{"compound": "fcc scandium(II) hydride", "method": "r²SCAN", "K_0 [GPa]": 101, "expt.": "bulk modulus 114 GPa"}